- monoclinic ZrO₂(001) hydroxylated to 7.5 bridged OH groups/nm², surface Zr atom (bonded to 6 O, and to O of the adsorbate; 1.0 Å below the adsorbate-free surface's top heavy atom) beside the adsorbed product of the step O-H* + AlMe2(OiPr) → O-AlMe(OiPr)* + CH4, surface coverage 0.93 nm⁻²: r²SCAN+rVV10 (remark: the product may have lower forms) length of the shortest zirconium–oxygen bond 2.01 Å, longest Zr–O bond 2.37 Å, r(Zr_surf–O_ads) 2.22 Å